DFT results

* Zr solute atom at the [001] symmetric tilt Σ5 (310) grain boundary in face-centred cubic Cu, 1 solute atom per 0.81 nm²: r²SCAN (remark: only its sign was checked against measurements) Rice-Wang change in the work of separation per solute atom (negative if embrittling) (solute left where the cleavage finds it) 1.37 eV, change in the work of separation per area (solute left where the cleavage finds it) 0.27 J/m²